the reaction MoH2Cp2* → MoHCp2* + H* on Si-terminated tetragonal MoSi2(112) precovered with 3.6 N(CH3)2 per nm², 1.65 nm² cell | rev-vdW-DF2 | length of the breaking Mo-H bond in the transition state 2.15 Å | magnitude of the TS imaginary frequency with the slab atoms held fixed 914 cm-1 | q_Bader(ads) at the TS 0.02 e | zero-point energy correction to the forward activation energy -0.06 eV